MACE-MPA-0 (machine-learned potential) predicts that Ti2W3Ni [C2] (remark: doubtful; without LO-TO splitting) has a top zone-centre optical mode of 236 1/cm.
r2SCAN meta-GGA predicts that ordered Ge0.5Sn0.5OCl [P4mm, No. 99] has a calculated VBM–CBM gap of 0.00 eV.
DFT-LDA predicts that rhombohedral As (uniaxially strained by -2% along [1-100]) has an E_strained − E_unstrained of 2.327 meV/atom and a uniaxial stress σ (positive in tension) of -1.532 GPa.
Stillinger-Weber (force field) gives ordered HgSe0.75Te0.25 [R3m, No. 160] (-2% (0001) biaxial strain) an E_strained − E_unstrained of 5.587 meV/atom and a mean biaxial stress (tension positive) of -1.520 GPa.
HSE06 hybrid DFT predicts that Zr6FeIn5 [Immm, No. 71] has a net magnetization of 0.20 μ_B/atom.
SCAN predicts that RhNiAgAl3 [Amm2, No. 38] has a density of states within about 0.2 eV of the Fermi energy of 0.340 states/eV per atom.
r2SCAN meta-GGA gives Lu2Ir5B4 [Fmmm] a density of states within about 0.4 eV of the Fermi energy of 0.245 states/eV per atom.
B3PW91 predicts that tetragonal GeS2 [I-42d, No. 122] has a calculated direct band gap of 4.209 eV.
r2SCAN+rVV10 predicts that SnVS3Se [Pm, No. 6] has a mean distance d_avg of the 6 nearest atoms from the Sn site of 2.589 Å.
DFT-LDA gives MnGe4Se5 [I4, No. 79] (remark: not the ground state) a net magnetization of 0.50 μ_B/atom.
Hartree-Fock predicts that Hg5ZnS4Te2 [P3m1, No. 156] has a calculated VBM–CBM gap of 4.85 eV.
AM05 gives RbMgAgTe2 [I-4m2, No. 119] a C33 of 31.10 GPa, a C44 of 6.50 GPa, a ν_VRH of 0.296, a polycrystalline longitudinal elastic wave velocity vl of 2.580 km/s, a transverse elastic wave velocity in the polycrystal of 1.388 km/s and a Debye temperature ΘD from the average sound velocity of 145.8 K.